Calculated properties

formula; space group; theory; result
CuRh2Mo; I4/mmm; MACE-MPA-0 (machine-learned potential); "modulus of rigidity (Hill average) 105.3 GPa; E_Hill 276.0 GPa; C11 341.6 GPa; C12 207.7 GPa; C13 195.7 GPa; C33 306.7 GPa"
Zr3GeO8; P-43m; rigid-ion Morse (force field); "modulus of rigidity (Hill average) 89.03 GPa; E_Hill 239.4 GPa; C11 503.5 GPa; C12 132.9 GPa; C44 51.86 GPa; ν_H 0.344"
TlNaS; P3m1; MACE-MPA-0 (machine-learned potential); "modulus of rigidity (Hill average) 4.58 GPa; E_Hill 12.47 GPa; C11 27.73 GPa; C12 9.64 GPa; C13 9.51 GPa; C33 21.97 GPa"
La2Mg3Sr; P4/mmm; MACE-MPA-0 (machine-learned potential); "modulus of rigidity (Hill average) 18.74 GPa; E_Hill 47.06 GPa; C11 47.02 GPa; C12 25.65 GPa; C13 25.12 GPa; C33 43.23 GPa"